Relaxed structures from a DFT study of these cases:
- a 2-atom Zn cluster on bare tetragonal W2N(001), of the β-Mo2N type
- a single Zn adatom on bare tetragonal W2N(001), of the β-Mo2N type
- a 3-atom Zn cluster on bare tetragonal W2N(001), of the β-Mo2N type
- a 4-atom Zn cluster on bare tetragonal W2N(001), of the β-Mo2N type
- a 5-atom Zn cluster on bare tetragonal W2N(001), of the β-Mo2N type
- a 6-atom Zn cluster on bare tetragonal W2N(001), of the β-Mo2N type

They can include metastable forms and reference structures, such as a clean host or a free molecule. Learned potentials proposed many of the starting structures, and made any amorphous part.

A slab (N32W64Zn4), relaxed in PBEsol with the first 48 atoms held:
100
Lattice="12.1025 0 0 0 12.1025 0 0 0 24.8" pbc="T T F"
W 3.026 0 2
W 9.077 0 2
W 0 3.026 2
W 6.051 3.026 2
W 3.026 6.051 2
W 9.077 6.051 2
W 0 9.077 2
W 6.051 9.077 2
N 4.538 1.513 2.143
N 10.59 1.513 2.143
N 1.513 4.538 2.143
N 7.564 4.538 2.143
N 4.538 7.564 2.143
N 10.59 7.564 2.143
N 1.513 10.59 2.143
N 7.564 10.59 2.143
W 0 0 2.286
W 6.051 0 2.286
W 3.026 3.026 2.286
W 9.077 3.026 2.286
W 0 6.051 2.286
W 6.051 6.051 2.286
W 3.026 9.077 2.286
W 9.077 9.077 2.286
W 1.513 1.513 3.96
W 7.564 1.513 3.96
W 4.538 4.538 3.96
W 10.59 4.538 3.96
W 1.513 7.564 3.96
W 7.564 7.564 3.96
W 4.538 10.59 3.96
W 10.59 10.59 3.96
N 3.026 0 4.103
N 9.077 0 4.103
N 0 3.026 4.103
N 6.051 3.026 4.103
N 3.026 6.051 4.103
N 9.077 6.051 4.103
N 0 9.077 4.103
N 6.051 9.077 4.103
W 4.538 1.513 4.246
W 10.59 1.513 4.246
W 1.513 4.538 4.246
W 7.564 4.538 4.246
W 4.538 7.564 4.246
W 10.59 7.564 4.246
W 1.513 10.59 4.246
W 7.564 10.59 4.246
W 0.008 0.002 5.938
W 6.053 0.011 6.123
N 1.513 1.511 6.076
N 7.556 1.517 6.077
W 9.052 3.032 6.121
N 4.538 4.539 6.074
N 10.59 4.535 6.058
W 0.012 6.055 6.12
W 6.054 6.054 6.127
N 1.515 7.561 6.08
N 7.57 7.573 6.068
W 3.028 9.055 6.128
W 9.078 9.08 6.131
N 4.532 10.59 6.062
N 10.603 10.603 6.064
W 3.008 3.007 6.164
W 3.053 0.03 6.321
W 6.044 3.029 6.326
W 0.037 3.059 6.318
W 3.03 6.044 6.325
W 9.07 6.035 6.317
W 6.036 9.071 6.319
W 12.075 9.053 6.312
W 9.05 12.077 6.309
N 12.097 0.002 7.95
W 4.555 1.511 7.982
W 10.609 1.484 7.969
W 1.51 4.554 7.982
W 7.558 4.556 7.971
W 4.555 7.556 7.971
W 10.637 7.572 8.022
W 1.496 10.625 7.982
W 7.569 10.64 8.022
W 7.632 1.492 8.107
W 1.557 1.559 8.105
W 4.528 4.529 8.068
W 10.575 4.515 8.051
W 7.53 7.527 8.059
W 1.491 7.624 8.107
W 10.471 10.492 8.102
W 4.52 10.577 8.055
N 6.015 0.022 8.285
N 9.058 3.076 8.294
N 0.017 6.012 8.279
N 8.99 8.992 8.287
N 3.079 9.057 8.303
N 3.043 3.043 8.389
N 6.024 6.025 8.353
Zn 12.099 9.186 9.698
Zn 9.154 0.003 9.766
Zn 11.975 11.96 10.085
Zn 10.24 0.138 12.012

A slab (N32W64Zn4, net moment 0.1 μB), relaxed in r2SCAN+rVV10 with the first 48 atoms held:
100
Lattice="12.1025 0 0 0 12.1025 0 0 0 24.8" pbc="T T F"
W 3.026 0 2
W 9.077 0 2
W 0 3.026 2
W 6.051 3.026 2
W 3.026 6.051 2
W 9.077 6.051 2
W 0 9.077 2
W 6.051 9.077 2
N 4.538 1.513 2.143
N 10.59 1.513 2.143
N 1.513 4.538 2.143
N 7.564 4.538 2.143
N 4.538 7.564 2.143
N 10.59 7.564 2.143
N 1.513 10.59 2.143
N 7.564 10.59 2.143
W 0 0 2.286
W 6.051 0 2.286
W 3.026 3.026 2.286
W 9.077 3.026 2.286
W 0 6.051 2.286
W 6.051 6.051 2.286
W 3.026 9.077 2.286
W 9.077 9.077 2.286
W 1.513 1.513 3.96
W 7.564 1.513 3.96
W 4.538 4.538 3.96
W 10.59 4.538 3.96
W 1.513 7.564 3.96
W 7.564 7.564 3.96
W 4.538 10.59 3.96
W 10.59 10.59 3.96
N 3.026 0 4.103
N 9.077 0 4.103
N 0 3.026 4.103
N 6.051 3.026 4.103
N 3.026 6.051 4.103
N 9.077 6.051 4.103
N 0 9.077 4.103
N 6.051 9.077 4.103
W 4.538 1.513 4.246
W 10.59 1.513 4.246
W 1.513 4.538 4.246
W 7.564 4.538 4.246
W 4.538 7.564 4.246
W 10.59 7.564 4.246
W 1.513 10.59 4.246
W 7.564 10.59 4.246
W 12.098 6.048 5.878
W 12.098 0.002 6.056
N 1.51 1.516 6.077
N 7.572 1.516 6.072
W 3.064 2.984 6.112
N 4.539 4.535 6.076
N 10.603 4.556 6.092
W 6.041 6.045 6.107
N 1.49 7.543 6.089
N 7.564 7.578 6.062
W 3.024 9.069 6.146
W 9.069 9.114 6.138
N 4.535 10.578 6.07
N 10.591 10.602 6.085
W 6.058 12.091 6.119
W 9.095 3.038 6.163
W 3.034 0.006 6.33
W 6.056 3.02 6.327
W 12.024 2.967 6.335
W 9.029 6.022 6.322
W 3.086 6.117 6.327
W 0.035 9.111 6.335
W 6.069 9.087 6.338
W 9.056 12.095 6.346
N 0.001 6.039 7.897
W 4.57 1.48 7.966
W 10.667 1.524 8.049
W 1.497 4.562 7.959
W 7.531 4.556 7.977
W 4.539 7.497 8.045
W 10.634 7.499 7.976
W 1.431 10.594 8.03
W 7.542 10.611 7.979
W 7.545 1.52 8.07
W 1.513 1.608 8.111
W 10.455 4.461 8.137
W 4.478 4.573 8.109
W 7.599 7.57 8.06
W 1.654 7.705 8.137
W 10.557 10.466 8.124
W 4.547 10.633 8.066
N 12.087 12.101 8.172
N 3.124 2.954 8.27
N 6.088 6.04 8.291
N 8.998 9.077 8.349
N 3.135 9.171 8.329
N 6.077 0.001 8.391
N 8.977 2.988 8.381
Zn 0.049 3.169 9.703
Zn 2.902 6.008 9.712
Zn 12.076 8.95 9.717
Zn 0.076 6.047 10.006

A slab (N32W64Zn4), relaxed in RPBE with the first 48 atoms held:
100
Lattice="12.1025 0 0 0 12.1025 0 0 0 24.8" pbc="T T F"
W 3.026 0 2
W 9.077 0 2
W 0 3.026 2
W 6.051 3.026 2
W 3.026 6.051 2
W 9.077 6.051 2
W 0 9.077 2
W 6.051 9.077 2
N 4.538 1.513 2.143
N 10.59 1.513 2.143
N 1.513 4.538 2.143
N 7.564 4.538 2.143
N 4.538 7.564 2.143
N 10.59 7.564 2.143
N 1.513 10.59 2.143
N 7.564 10.59 2.143
W 0 0 2.286
W 6.051 0 2.286
W 3.026 3.026 2.286
W 9.077 3.026 2.286
W 0 6.051 2.286
W 6.051 6.051 2.286
W 3.026 9.077 2.286
W 9.077 9.077 2.286
W 1.513 1.513 3.96
W 7.564 1.513 3.96
W 4.538 4.538 3.96
W 10.59 4.538 3.96
W 1.513 7.564 3.96
W 7.564 7.564 3.96
W 4.538 10.59 3.96
W 10.59 10.59 3.96
N 3.026 0 4.103
N 9.077 0 4.103
N 0 3.026 4.103
N 6.051 3.026 4.103
N 3.026 6.051 4.103
N 9.077 6.051 4.103
N 0 9.077 4.103
N 6.051 9.077 4.103
W 4.538 1.513 4.246
W 10.59 1.513 4.246
W 1.513 4.538 4.246
W 7.564 4.538 4.246
W 4.538 7.564 4.246
W 10.59 7.564 4.246
W 1.513 10.59 4.246
W 7.564 10.59 4.246
W 12.101 6.051 5.993
N 1.512 1.514 6.128
N 7.571 1.517 6.132
N 4.538 4.532 6.133
N 10.597 4.548 6.136
N 1.501 7.555 6.134
N 7.563 7.572 6.121
N 4.535 10.581 6.129
N 10.589 10.595 6.138
W 12.1 0.002 6.178
W 3.046 3.001 6.187
W 9.097 3.039 6.235
W 6.038 6.041 6.203
W 3.017 9.066 6.224
W 9.083 9.1 6.207
W 6.056 12.095 6.196
W 3.03 0.004 6.399
W 6.057 3.024 6.401
W 12.055 2.989 6.404
W 9.047 6.035 6.39
W 3.062 6.089 6.393
W 0.023 9.1 6.404
W 6.064 9.084 6.403
W 9.066 12.101 6.412
N 0.006 6.05 8.045
W 4.556 1.488 8.073
W 10.636 1.536 8.15
W 7.542 4.544 8.085
W 1.511 4.552 8.088
W 4.53 7.52 8.14
W 10.611 7.532 8.095
W 1.462 10.579 8.138
W 7.553 10.6 8.084
W 7.543 1.507 8.165
W 1.486 1.568 8.204
W 10.498 4.478 8.226
W 4.505 4.592 8.208
W 7.58 7.564 8.15
W 1.609 7.651 8.231
W 10.591 10.512 8.213
W 4.559 10.632 8.159
N 12.089 0 8.348
N 3.108 2.961 8.375
N 6.094 6.046 8.443
N 3.114 9.15 8.436
N 6.075 -0.001 8.531
N 8.993 2.998 8.492
N 9.012 9.084 8.461
Zn 0.051 3.146 9.929
Zn 2.916 6.004 9.938
Zn 12.087 8.974 9.939
Zn 11.993 6.042 10.269

A slab (N32W64Zn4, net moment 0.3 μB), relaxed in r2SCAN+rVV10 with the first 48 atoms held:
100
Lattice="12.1025 0 0 0 12.1025 0 0 0 24.8" pbc="T T F"
W 3.026 0 2
W 9.077 0 2
W 0 3.026 2
W 6.051 3.026 2
W 3.026 6.051 2
W 9.077 6.051 2
W 0 9.077 2
W 6.051 9.077 2
N 4.538 1.513 2.143
N 10.59 1.513 2.143
N 1.513 4.538 2.143
N 7.564 4.538 2.143
N 4.538 7.564 2.143
N 10.59 7.564 2.143
N 1.513 10.59 2.143
N 7.564 10.59 2.143
W 0 0 2.286
W 6.051 0 2.286
W 3.026 3.026 2.286
W 9.077 3.026 2.286
W 0 6.051 2.286
W 6.051 6.051 2.286
W 3.026 9.077 2.286
W 9.077 9.077 2.286
W 1.513 1.513 3.96
W 7.564 1.513 3.96
W 4.538 4.538 3.96
W 10.59 4.538 3.96
W 1.513 7.564 3.96
W 7.564 7.564 3.96
W 4.538 10.59 3.96
W 10.59 10.59 3.96
N 3.026 0 4.103
N 9.077 0 4.103
N 0 3.026 4.103
N 6.051 3.026 4.103
N 3.026 6.051 4.103
N 9.077 6.051 4.103
N 0 9.077 4.103
N 6.051 9.077 4.103
W 4.538 1.513 4.246
W 10.59 1.513 4.246
W 1.513 4.538 4.246
W 7.564 4.538 4.246
W 4.538 7.564 4.246
W 10.59 7.564 4.246
W 1.513 10.59 4.246
W 7.564 10.59 4.246
W 0.008 0.003 5.912
W 6.053 0.009 6.121
N 1.507 1.506 6.086
N 7.555 1.518 6.081
W 9.053 3.031 6.12
N 4.538 4.538 6.08
N 10.591 4.535 6.06
W 0.011 6.056 6.118
W 6.055 6.055 6.131
N 1.515 7.559 6.085
N 7.574 7.577 6.073
W 3.026 9.055 6.127
W 9.08 9.082 6.134
N 4.531 10.589 6.064
N 10.612 10.612 6.073
W 3.005 3.004 6.175
W 3.06 0.035 6.338
W 6.041 3.029 6.343
W 0.043 3.066 6.335
W 3.031 6.039 6.343
W 9.07 6.036 6.333
W 12.07 9.045 6.334
W 6.036 9.071 6.335
W 9.044 12.073 6.329
N 12.094 0 7.926
W 4.558 1.511 7.99
W 10.614 1.48 7.972
W 1.509 4.557 7.99
W 7.557 4.554 7.974
W 4.553 7.554 7.973
W 10.64 7.573 8.04
W 1.492 10.631 7.985
W 7.569 10.643 8.037
W 7.639 1.484 8.122
W 1.565 1.565 8.124
W 4.525 4.524 8.082
W 10.571 4.514 8.061
W 7.519 7.515 8.071
W 1.485 7.63 8.123
W 10.453 10.473 8.116
W 4.521 10.572 8.065
N 6.011 0.023 8.294
N 9.054 3.079 8.304
N 0.017 6.008 8.287
N 8.97 8.972 8.306
N 3.083 9.053 8.314
N 3.046 3.046 8.426
N 6.014 6.015 8.379
Zn -0.001 9.194 9.715
Zn 9.166 0.006 9.783
Zn 11.97 11.945 10.07
Zn 10.27 0.207 12.009

A slab (N32W64Zn4), relaxed in RPBE with the first 48 atoms held:
100
Lattice="12.1025 0 0 0 12.1025 0 0 0 24.8" pbc="T T F"
W 3.026 0 2
W 9.077 0 2
W 0 3.026 2
W 6.051 3.026 2
W 3.026 6.051 2
W 9.077 6.051 2
W 0 9.077 2
W 6.051 9.077 2
N 4.538 1.513 2.143
N 10.59 1.513 2.143
N 1.513 4.538 2.143
N 7.564 4.538 2.143
N 4.538 7.564 2.143
N 10.59 7.564 2.143
N 1.513 10.59 2.143
N 7.564 10.59 2.143
W 0 0 2.286
W 6.051 0 2.286
W 3.026 3.026 2.286
W 9.077 3.026 2.286
W 0 6.051 2.286
W 6.051 6.051 2.286
W 3.026 9.077 2.286
W 9.077 9.077 2.286
W 1.513 1.513 3.96
W 7.564 1.513 3.96
W 4.538 4.538 3.96
W 10.59 4.538 3.96
W 1.513 7.564 3.96
W 7.564 7.564 3.96
W 4.538 10.59 3.96
W 10.59 10.59 3.96
N 3.026 0 4.103
N 9.077 0 4.103
N 0 3.026 4.103
N 6.051 3.026 4.103
N 3.026 6.051 4.103
N 9.077 6.051 4.103
N 0 9.077 4.103
N 6.051 9.077 4.103
W 4.538 1.513 4.246
W 10.59 1.513 4.246
W 1.513 4.538 4.246
W 7.564 4.538 4.246
W 4.538 7.564 4.246
W 10.59 7.564 4.246
W 1.513 10.59 4.246
W 7.564 10.59 4.246
W 0.003 -0.001 6.018
N 1.51 1.509 6.141
N 7.557 1.517 6.139
N 4.535 4.536 6.141
N 10.59 4.536 6.12
N 1.515 7.561 6.144
N 7.569 7.572 6.134
N 4.534 10.59 6.124
N 10.599 10.599 6.122
W 6.057 0.012 6.205
W 3.007 3.007 6.243
W 9.057 3.024 6.203
W 0.013 6.059 6.203
W 6.053 6.053 6.207
W 3.019 9.059 6.209
W 9.083 9.085 6.22
W 3.047 0.021 6.408
W 6.042 3.027 6.417
W 0.027 3.052 6.405
W 3.028 6.041 6.416
W 9.071 6.038 6.401
W 6.039 9.073 6.403
W 12.079 9.055 6.404
W 9.053 12.083 6.399
W 4.549 1.511 8.096
W 10.607 1.49 8.093
W 1.51 4.549 8.095
W 7.557 4.555 8.084
W 4.555 7.556 8.085
W 10.632 7.575 8.14
W 1.5 10.617 8.098
W 7.572 10.635 8.138
N 12.096 12.098 8.07
W 7.625 1.484 8.218
W 1.559 1.561 8.215
W 4.531 4.532 8.178
W 10.574 4.524 8.154
W 7.527 7.525 8.165
W 1.484 7.62 8.22
W 10.492 10.511 8.214
W 4.527 10.575 8.158
N 6.01 0.019 8.431
N 9.059 3.076 8.44
N 0.016 6.008 8.425
N 8.994 8.996 8.427
N 3.079 9.057 8.449
N 3.046 3.046 8.545
N 6.025 6.026 8.519
Zn 12.099 9.182 9.945
Zn 9.156 0.006 10.008
Zn 12.039 12.038 10.337
Zn 10.19 0.132 12.438

A slab (N32W64Zn5), relaxed in PBEsol with the first 48 atoms held:
101
Lattice="12.1025 0 0 0 12.1025 0 0 0 24.8" pbc="T T F"
W 3.026 0 2
W 9.077 0 2
W 0 3.026 2
W 6.051 3.026 2
W 3.026 6.051 2
W 9.077 6.051 2
W 0 9.077 2
W 6.051 9.077 2
N 4.538 1.513 2.143
N 10.59 1.513 2.143
N 1.513 4.538 2.143
N 7.564 4.538 2.143
N 4.538 7.564 2.143
N 10.59 7.564 2.143
N 1.513 10.59 2.143
N 7.564 10.59 2.143
W 0 0 2.286
W 6.051 0 2.286
W 3.026 3.026 2.286
W 9.077 3.026 2.286
W 0 6.051 2.286
W 6.051 6.051 2.286
W 3.026 9.077 2.286
W 9.077 9.077 2.286
W 1.513 1.513 3.96
W 7.564 1.513 3.96
W 4.538 4.538 3.96
W 10.59 4.538 3.96
W 1.513 7.564 3.96
W 7.564 7.564 3.96
W 4.538 10.59 3.96
W 10.59 10.59 3.96
N 3.026 0 4.103
N 9.077 0 4.103
N 0 3.026 4.103
N 6.051 3.026 4.103
N 3.026 6.051 4.103
N 9.077 6.051 4.103
N 0 9.077 4.103
N 6.051 9.077 4.103
W 4.538 1.513 4.246
W 10.59 1.513 4.246
W 1.513 4.538 4.246
W 7.564 4.538 4.246
W 4.538 7.564 4.246
W 10.59 7.564 4.246
W 1.513 10.59 4.246
W 7.564 10.59 4.246
W 9.082 3.03 5.912
W 6.055 0.006 6.135
N 1.515 1.503 6.058
N 7.577 1.524 6.069
W 3.034 3.034 6.117
N 4.539 4.541 6.072
N 10.585 4.532 6.074
W 6.019 6.086 6.12
N 1.509 7.563 6.068
N 7.566 7.559 6.072
W 3.019 9.085 6.126
W 9.08 9.073 6.097
N 4.542 10.596 6.065
N 10.593 10.58 6.075
W 0.01 12.067 6.132
W 12.088 6.039 6.154
W 6.011 2.981 6.301
W 0.047 3.057 6.304
W 3.023 6.055 6.315
W 9.135 6.092 6.316
W 0.013 9.085 6.325
W 6.045 9.07 6.314
W 3.01 12.093 6.32
W 9.053 12.076 6.307
N 9.08 3.025 7.923
W 1.484 1.51 8.05
W 10.55 1.545 7.969
W 4.547 1.561 8.031
W 1.54 4.526 7.981
W 7.575 4.513 7.973
W 10.536 7.545 8.04
W 4.513 7.592 7.971
W 1.528 10.579 7.981
W 7.623 10.593 8.024
W 7.468 1.4 8.114
W 4.591 4.503 8.098
W 10.688 4.589 8.118
W 7.573 7.495 8.099
W 1.525 7.56 8.061
W 4.525 10.555 8.058
W 10.596 10.69 8.106
N 9.093 9.08 8.215
N 2.993 3.031 8.283
N 0.077 6.072 8.345
N 5.971 6.115 8.263
N 5.971 12.028 8.293
N 0.06 12.1 8.316
N 3.003 9.077 8.361
Zn 6.168 3.043 9.702
Zn 9.042 5.924 9.696
Zn 9.088 0.094 9.772
Zn 9.048 3.043 10.07
Zn 9.259 1.252 11.976

A slab (N32W64Zn5), relaxed in PBEsol with the first 48 atoms held:
101
Lattice="12.1025 0 0 0 12.1025 0 0 0 24.8" pbc="T T F"
W 3.026 0 2
W 9.077 0 2
W 0 3.026 2
W 6.051 3.026 2
W 3.026 6.051 2
W 9.077 6.051 2
W 0 9.077 2
W 6.051 9.077 2
N 4.538 1.513 2.143
N 10.59 1.513 2.143
N 1.513 4.538 2.143
N 7.564 4.538 2.143
N 4.538 7.564 2.143
N 10.59 7.564 2.143
N 1.513 10.59 2.143
N 7.564 10.59 2.143
W 0 0 2.286
W 6.051 0 2.286
W 3.026 3.026 2.286
W 9.077 3.026 2.286
W 0 6.051 2.286
W 6.051 6.051 2.286
W 3.026 9.077 2.286
W 9.077 9.077 2.286
W 1.513 1.513 3.96
W 7.564 1.513 3.96
W 4.538 4.538 3.96
W 10.59 4.538 3.96
W 1.513 7.564 3.96
W 7.564 7.564 3.96
W 4.538 10.59 3.96
W 10.59 10.59 3.96
N 3.026 0 4.103
N 9.077 0 4.103
N 0 3.026 4.103
N 6.051 3.026 4.103
N 3.026 6.051 4.103
N 9.077 6.051 4.103
N 0 9.077 4.103
N 6.051 9.077 4.103
W 4.538 1.513 4.246
W 10.59 1.513 4.246
W 1.513 4.538 4.246
W 7.564 4.538 4.246
W 4.538 7.564 4.246
W 10.59 7.564 4.246
W 1.513 10.59 4.246
W 7.564 10.59 4.246
W 9.077 3.025 5.886
W 6.059 0.008 6.146
N 1.515 1.51 6.068
N 7.579 1.528 6.083
W 3.026 3.026 6.089
N 4.538 4.543 6.068
N 10.575 4.523 6.083
W 12.094 6.043 6.146
W 6.021 6.082 6.119
N 1.508 7.559 6.063
N 7.561 7.566 6.068
W 3.025 9.077 6.11
W 9.077 9.077 6.089
N 4.543 10.595 6.063
N 10.594 10.589 6.067
W 0.03 12.072 6.119
W 6.005 2.978 6.304
W 0.046 3.073 6.305
W 3.035 6.063 6.314
W 9.124 6.097 6.304
W 0.012 9.086 6.313
W 6.039 9.067 6.314
W 3.016 12.091 6.314
W 9.029 12.057 6.305
N 9.076 3.025 7.904
W 10.555 1.546 7.973
W 4.536 1.571 8.025
W 1.514 4.479 8.025
W 7.597 4.504 7.973
W 4.512 7.589 7.966
W 10.53 7.565 8.025
W 1.537 10.563 7.966
W 7.621 10.587 8.025
W 7.431 1.38 8.128
W 1.437 1.522 8.091
W 4.609 4.524 8.091
W 10.721 4.671 8.128
W 7.574 7.488 8.091
W 1.533 7.585 8.051
W 4.516 10.568 8.051
W 10.576 10.66 8.091
N 3.024 3.024 8.213
N 9.076 9.075 8.213
N 0.087 6.138 8.315
N 5.978 6.122 8.272
N 0.07 12.029 8.272
N 5.963 12.014 8.314
N 3.025 9.076 8.371
Zn 9.11 0.111 9.698
Zn 11.989 2.992 9.7
Zn 6.162 3.059 9.699
Zn 9.042 5.938 9.7
Zn 9.076 3.025 10.014

A slab (N32W64Zn5), relaxed in PBEsol with the first 48 atoms held:
101
Lattice="12.1025 0 0 0 12.1025 0 0 0 24.8" pbc="T T F"
W 3.026 0 2
W 9.077 0 2
W 0 3.026 2
W 6.051 3.026 2
W 3.026 6.051 2
W 9.077 6.051 2
W 0 9.077 2
W 6.051 9.077 2
N 4.538 1.513 2.143
N 10.59 1.513 2.143
N 1.513 4.538 2.143
N 7.564 4.538 2.143
N 4.538 7.564 2.143
N 10.59 7.564 2.143
N 1.513 10.59 2.143
N 7.564 10.59 2.143
W 0 0 2.286
W 6.051 0 2.286
W 3.026 3.026 2.286
W 9.077 3.026 2.286
W 0 6.051 2.286
W 6.051 6.051 2.286
W 3.026 9.077 2.286
W 9.077 9.077 2.286
W 1.513 1.513 3.96
W 7.564 1.513 3.96
W 4.538 4.538 3.96
W 10.59 4.538 3.96
W 1.513 7.564 3.96
W 7.564 7.564 3.96
W 4.538 10.59 3.96
W 10.59 10.59 3.96
N 3.026 0 4.103
N 9.077 0 4.103
N 0 3.026 4.103
N 6.051 3.026 4.103
N 3.026 6.051 4.103
N 9.077 6.051 4.103
N 0 9.077 4.103
N 6.051 9.077 4.103
W 4.538 1.513 4.246
W 10.59 1.513 4.246
W 1.513 4.538 4.246
W 7.564 4.538 4.246
W 4.538 7.564 4.246
W 10.59 7.564 4.246
W 1.513 10.59 4.246
W 7.564 10.59 4.246
W 3.022 3.021 5.92
N 1.518 1.52 6.073
N 7.565 1.51 6.072
W 9.067 3.018 6.122
N 4.526 4.528 6.069
N 10.586 4.55 6.057
W 6.045 6.045 6.134
W 12.098 6.081 6.124
N 1.51 7.574 6.074
N 7.559 7.558 6.065
W 3.023 9.081 6.103
W 9.082 9.068 6.124
N 4.536 10.595 6.07
N 10.594 10.592 6.069
W 6.078 12.074 6.11
W 0.017 0.013 6.154
W 12.061 2.999 6.306
W 6.093 3.072 6.303
W 3.044 6.074 6.309
W 9.09 6.06 6.32
W 6.053 9.081 6.314
W 12.089 9.07 6.327
W 2.968 12.062 6.318
W 9.081 12.1 6.315
N 3.021 3.029 7.931
W 4.537 1.53 7.968
W 10.564 1.522 7.978
W 1.554 4.511 7.969
W 7.552 4.496 8.029
W 10.617 4.535 8.047
W 4.486 7.559 8.022
W 10.576 7.572 7.974
W 1.562 10.613 8.039
W 7.586 10.567 7.963
W 1.411 1.46 8.118
W 7.524 1.558 8.095
W 4.628 4.648 8.115
W 1.512 7.478 8.103
W 7.579 7.605 8.056
W 4.517 10.646 8.096
W 10.571 10.591 8.06
N 3.009 9.075 8.226
N 6.131 12.038 8.248
N 9.111 3.021 8.291
N 6.132 6.124 8.291
N 12.044 6.057 8.306
N 12.022 12.081 8.346
N 9.098 9.078 8.364
Zn 3.058 0.119 9.693
Zn 5.937 3.009 9.697
Zn 3.02 5.971 9.767
Zn 3.1 2.895 10.078
Zn 2.853 4.693 11.914

A slab (N32W64Zn5, net moment 0.2 μB), relaxed in r2SCAN+rVV10 with the first 48 atoms held:
101
Lattice="12.1025 0 0 0 12.1025 0 0 0 24.8" pbc="T T F"
W 3.026 0 2
W 9.077 0 2
W 0 3.026 2
W 6.051 3.026 2
W 3.026 6.051 2
W 9.077 6.051 2
W 0 9.077 2
W 6.051 9.077 2
N 4.538 1.513 2.143
N 10.59 1.513 2.143
N 1.513 4.538 2.143
N 7.564 4.538 2.143
N 4.538 7.564 2.143
N 10.59 7.564 2.143
N 1.513 10.59 2.143
N 7.564 10.59 2.143
W 0 0 2.286
W 6.051 0 2.286
W 3.026 3.026 2.286
W 9.077 3.026 2.286
W 0 6.051 2.286
W 6.051 6.051 2.286
W 3.026 9.077 2.286
W 9.077 9.077 2.286
W 1.513 1.513 3.96
W 7.564 1.513 3.96
W 4.538 4.538 3.96
W 10.59 4.538 3.96
W 1.513 7.564 3.96
W 7.564 7.564 3.96
W 4.538 10.59 3.96
W 10.59 10.59 3.96
N 3.026 0 4.103
N 9.077 0 4.103
N 0 3.026 4.103
N 6.051 3.026 4.103
N 3.026 6.051 4.103
N 9.077 6.051 4.103
N 0 9.077 4.103
N 6.051 9.077 4.103
W 4.538 1.513 4.246
W 10.59 1.513 4.246
W 1.513 4.538 4.246
W 7.564 4.538 4.246
W 4.538 7.564 4.246
W 10.59 7.564 4.246
W 1.513 10.59 4.246
W 7.564 10.59 4.246
W 9.077 3.025 5.858
N 1.516 1.511 6.077
N 7.587 1.536 6.098
W 3.026 3.026 6.052
N 4.536 4.541 6.077
N 10.567 4.515 6.097
W 6.013 6.09 6.128
N 1.505 7.556 6.067
N 7.562 7.568 6.077
W 3.025 9.076 6.108
W 9.077 9.077 6.052
N 4.546 10.597 6.067
N 10.592 10.587 6.077
W 0.038 12.065 6.128
W 6.06 0.009 6.155
W 12.093 6.042 6.156
W 5.989 2.963 6.327
W 0.062 3.089 6.327
W 3.033 6.065 6.331
W 9.14 6.114 6.327
W 0.014 9.084 6.331
W 6.038 9.07 6.331
W 9.014 12.04 6.327
W 3.018 12.089 6.331
N 9.076 3.025 7.889
W 4.526 1.592 8.037
W 10.54 1.56 7.97
W 1.524 4.457 8.038
W 7.612 4.489 7.969
W 4.5 7.601 7.968
W 10.508 7.574 8.037
W 1.549 10.551 7.968
W 7.643 10.577 8.037
W 7.404 1.353 8.145
W 1.409 1.498 8.11
W 4.639 4.549 8.109
W 10.748 4.697 8.145
W 7.55 7.46 8.11
W 1.531 7.583 8.062
W 4.519 10.57 8.062
W 10.6 10.69 8.109
N 3.024 3.024 8.177
N 9.075 9.075 8.177
N 5.968 6.132 8.312
N 0.106 6.158 8.346
N 0.081 12.019 8.312
N 5.944 11.995 8.345
N 3.025 9.076 8.403
Zn 9.117 0.118 9.712
Zn 11.982 2.983 9.711
Zn 6.17 3.066 9.712
Zn 9.035 5.93 9.712
Zn 9.076 3.026 10.001

A slab (N32W64Zn5), relaxed in RPBE with the first 48 atoms held:
101
Lattice="12.1025 0 0 0 12.1025 0 0 0 24.8" pbc="T T F"
W 3.026 0 2
W 9.077 0 2
W 0 3.026 2
W 6.051 3.026 2
W 3.026 6.051 2
W 9.077 6.051 2
W 0 9.077 2
W 6.051 9.077 2
N 4.538 1.513 2.143
N 10.59 1.513 2.143
N 1.513 4.538 2.143
N 7.564 4.538 2.143
N 4.538 7.564 2.143
N 10.59 7.564 2.143
N 1.513 10.59 2.143
N 7.564 10.59 2.143
W 0 0 2.286
W 6.051 0 2.286
W 3.026 3.026 2.286
W 9.077 3.026 2.286
W 0 6.051 2.286
W 6.051 6.051 2.286
W 3.026 9.077 2.286
W 9.077 9.077 2.286
W 1.513 1.513 3.96
W 7.564 1.513 3.96
W 4.538 4.538 3.96
W 10.59 4.538 3.96
W 1.513 7.564 3.96
W 7.564 7.564 3.96
W 4.538 10.59 3.96
W 10.59 10.59 3.96
N 3.026 0 4.103
N 9.077 0 4.103
N 0 3.026 4.103
N 6.051 3.026 4.103
N 3.026 6.051 4.103
N 9.077 6.051 4.103
N 0 9.077 4.103
N 6.051 9.077 4.103
W 4.538 1.513 4.246
W 10.59 1.513 4.246
W 1.513 4.538 4.246
W 7.564 4.538 4.246
W 4.538 7.564 4.246
W 10.59 7.564 4.246
W 1.513 10.59 4.246
W 7.564 10.59 4.246
W 9.077 3.026 5.972
N 1.513 1.509 6.128
N 7.579 1.528 6.146
N 4.538 4.542 6.128
N 10.575 4.523 6.146
N 1.506 7.557 6.125
N 7.561 7.564 6.128
N 4.545 10.596 6.125
N 10.593 10.59 6.128
W 6.064 0.012 6.232
W 3.026 3.026 6.167
W 12.09 6.038 6.232
W 6.03 6.072 6.198
W 3.026 9.077 6.181
W 9.077 9.077 6.167
W 0.021 12.082 6.198
W 6.009 2.983 6.394
W 0.042 3.068 6.394
W 3.029 6.057 6.398
W 9.119 6.094 6.393
W 0.006 9.08 6.398
W 6.045 9.073 6.398
W 3.022 12.096 6.398
W 9.034 12.06 6.394
N 9.077 3.025 8.039
W 10.56 1.541 8.095
W 4.539 1.567 8.138
W 1.512 4.484 8.138
W 7.593 4.509 8.094
W 4.511 7.591 8.071
W 10.535 7.563 8.138
W 1.539 10.562 8.071
W 7.618 10.591 8.138
W 7.443 1.391 8.243
W 1.44 1.528 8.2
W 4.61 4.522 8.2
W 10.711 4.659 8.242
W 7.58 7.491 8.199
W 1.539 7.59 8.154
W 4.512 10.563 8.154
W 10.573 10.661 8.2
N 3.025 3.025 8.343
N 9.076 9.076 8.343
N 5.979 6.123 8.409
N 0.071 12.03 8.409
N 0.09 6.141 8.456
N 3.025 9.077 8.544
N 5.961 12.012 8.455
Zn 9.116 0.095 9.936
Zn 12.006 2.986 9.936
Zn 6.147 3.064 9.935
Zn 9.038 5.955 9.935
Zn 9.077 3.025 10.27
